| Compound | System | Functional | Remark | Result |
|---|---|---|---|---|
| Ru(10-15) with adsorbed Al(CH3)2 | - | rev-vdW-DF2 | some starts fell apart, so it may be short-lived | net Bader charge on the adsorbate 0.80 e; work function change on adsorption (one adsorbate per 1.35 nm²) -0.45 eV; highest harmonic wavenumber of the adsorbate 2992 cm-1 |
| SiH3SiH2 adsorbed on Si-terminated tetragonal MoSi2(112) precovered with 4.0 N(CH3)2 per nm² | 1.24 nm² cell | rev-vdW-DF2 | - | net Bader charge on the adsorbate -0.09 e; work function change on adsorption 0.26 eV; highest harmonic wavenumber of the adsorbate 2153 cm-1 |